{"formula": "Ag2MgSnS3Se", "sg": "Cm", "xc": "HSE06", "theoretical E_gap [eV]": 1.48}
{"formula": "pyrite-type GeN2", "sg": "Pa-3", "xc": "r2SCAN-L", "mean atomic volume [Å3/atom]": 8.7}
{"formula": "InGa6As5Sb2", "sg": "Imm2", "case": "under biaxial strain of +1% in the (001) plane", "xc": "PET-OMAD-S (machine-learned potential)", "lowest zone-center optical phonon frequency (negative if imaginary) [cm^-1]": 34.98}
{"formula": "TiW3CN3", "sg": "P-6m2", "xc": "PET-OMAD-S (machine-learned potential)", "elastic stiffness constant C44 [GPa]": 220.8, "polycrystalline Poisson's ratio ν (Hill average)": 0.243, "polycrystalline longitudinal sound velocity [km/s]": 6.824, "speed of sound (shear waves, polycrystal) [km/s]": 3.978, "ΘD (elastic) [K]": 610.9}
{"formula": "Cs3Rb2AuSb2", "sg": "R-3m", "xc": "rev-vdW-DF2", "E_f [eV atom⁻¹]": -0.51}
{"formula": "Nb3Pd", "sg": "P4/mmm", "xc": "r2SCAN", "E_f [eV atom⁻¹]": -0.11}
{"formula": "InGa3N4", "sg": "P-4m2", "case": "+1.5% uniaxial strain along [100]", "xc": "r2SCAN", "mean atomic volume [Å3/atom]": 12.5}
{"formula": "ZnHg2SSe2", "sg": "Cmc21", "case": "keeping the CdHg2SSe2 lattice", "xc": "r2SCAN", "⟨dNN⟩ [Å]": 2.529, "mean bond length between the Zn site and its 4 nearest neighbours [Å]": 2.475}